Computed values

At the DFT-PBEsol level, a neutral Zr-site vacancy (V_Zr) in ZnCu2Zr2 (space group P4/mbm) (30-atom supercell) shows a mean density of states in a window of roughly ±0.4 eV centred on EF of 0.929 states/eV per atom. According to DFT-PBEsol, a neutral K interstitial in CsKO (space group C2/m) (36-atom cell) (remark: doubtful: the moment doesn't fit the electron count, so bands are partly filled on this k-mesh) has a total spin moment ms of the cell of 0.750 μB and a maximum site-projected spin moment of 0.013 μB. At the PBEsol+DMFT level, a Si-for-Ga substitution (Si_Ga) (6-fold site) in Ga3NiSr (space group I4mm) (doped with 16.7% silicon) shows a highest long-lived on-site d-electron moment in the paramagnetic (PM) phase of 0.046 μB and a highest instantaneous on-site magnetic moment of the d electrons of 0.959 μB. At the MACE-MPA-0 (machine-learned potential) level, Y substituting for Hf in HfNiP (space group Pnma) (1 in 8) shows an energy of substitution of 0.2 eV. At the HSE03 level, Ni3PtTiSi3 (space group Cmm2) (remark: doubtful: it includes the strain energy of another functional's geometry) shows a ΔE_mix vs. Cmm2 Ni4TiSi3 and Cmm2 Pt4TiSi3 of 46.61 meV atom⁻¹. According to DFT-HSE06, the (10-10) surface of AlTi2 (space group P-62m) (thickness t = 17.3 Å) (remark: doubtful: it includes the strain energy of another functional's geometry) has an E_surf of 1.9 J m-2. At the DFT (LDA) level, a Rh-for-Zn substitution (Rh_Zn) in indium gallium zinc oxide (space group R3m) (1 of 7 replaced) (remark: doubtful: the moment doesn't fit the electron count, so bands are partly filled on this k-mesh) shows a total spin moment ms of the cell of 1.223 μB and a maximum site-projected spin moment of 0.905 μB. According to DFT-HSE06, the (10-11) surface of Pd2PtTe6 (space group R-3) (thickness t = 11.3 Å) has a calculated energy gap of 0.0 eV. According to MS-PBEl, TiZr3Hf3N7 (space group I4mm) has a mean density of states in a window of roughly ±0.4 eV centred on EF of 0.335 states/eV per atom. At the PET-OMAD-S (machine-learned potential) level, the (100) surface of Sn2Rh2Sr (space group P4/nmm) (thickness t = 4.5 Å) shows an E_surf of 0.9 J m-2. According to DFT-r2SCAN, AuRhGeS4 (space group Imma) has a heat of formation of -0.4 eV per atom. According to r2SCAN+SOC, Al2Ta5TiC4 (space group P-3m1) has a heat of formation of -0.7 eV per atom.